DFT results

r2SCAN gives Ni substituting for Au in HfAuAg in P4/nmm (1 in 8) a lattice constant a of 3.425 Å, a lattice constant c of 9.434 Å, a mean distance from the doped site to its 14 nearest neighbours of 3.024 Å and a change in volume per atom of -1.280 %.
r2SCAN+D3(BJ) predicts that the P_Se defect (site 2 of 2) in triclinic W4TaS8Se2 in P1, #1 (1 out of 4) has a lattice constant a of 3.232 Å, a lattice constant b of 6.386 Å, a lattice constant c of 14.11 Å, a mean distance from the doped site to its 3 nearest neighbours of 2.393 Å and a change in volume per atom of -1.429 %.
r2SCAN+D3(BJ) gives the Sb_Se defect (site 1 of 9) in trigonal ordered HfSe1.8Te0.2 in P3m1, #156 (1 out of 27) a lattice constant a of 3.770 Å, a lattice constant c of 31.43 Å, a mean distance from the doped site to its 3 nearest neighbours of 2.884 Å and a change in volume per atom of 0.163 %.
r2SCAN predicts that the In_Cd defect in tetragonal CdYb2S4 in I41/amd, #141 (1 out of 4) has a lattice constant a of 7.864 Å, a lattice constant c of 11.13 Å, a mean distance from the doped site to its 4 nearest neighbours of 2.489 Å and a change in volume per atom of 0.086 %.
r2SCAN gives the Bi_Si defect in A15 Nb3Si in Pm-3n, #223 (6.25% Bi doping) a lattice constant a of 5.116 Å, a mean distance from the doped site to its 12 nearest neighbours of 2.973 Å and a change in volume per atom of 1.040 %.
r2SCAN gives the Cd_Al defect (site 1 of 5) in trigonal Al5InAsSb5 in P3m1, #156 (1 out of 20) a lattice constant a of 4.367 Å, a lattice constant c of 21.39 Å, a mean distance from the doped site to its 4 nearest neighbours of 2.773 Å and a change in volume per atom of 0.581 %.
r2SCAN predicts that monoclinic ordered Sn0.375Ge0.0625Si0.5625 in Cm, #8 has a lattice constant a of 7.196 Å, a lattice constant b of 4.155 Å and a lattice constant c of 27.38 Å.
r2SCAN gives the Zr_V defect (site 1 of 3) in orthorhombic NiVNb in Amm2, #38 (1 out of 12) a lattice constant a of 8.091 Å, a lattice constant b of 4.903 Å, a lattice constant c of 8.515 Å, a mean distance from the doped site to its 6 nearest neighbours of 2.561 Å and a change in volume per atom of 1.724 %.